{"formula": "fcc copper (001) junction containing 15.6 oxygen atoms per square nanometre at the interface", "case": "listed from the bottom up, close-packed rows parallel", "xc": "LDA + Landauer transport", "remark": "the same calculation in r2SCAN missed its lab check on sharp joins of pure metals; an idealized interface; its magnetic state is unsure; a lower structure may exist", "specific resistance, ↑ spin channel only [fΩ m²]": 6.56, "specific resistance of the spin-down channel [fΩ m²]": 6.56}
{"formula": "Cl atom transfer from adsorbed SiHCl to the Si-terminated Mo₅Si₃(110) surface, leaving SiH*", "xc": "optB88-vdW//rev-vdW-DF2", "remark": "not checked against measurements", "surface reaction energy ΔE, each adsorbate in its own cell [eV]": -0.33}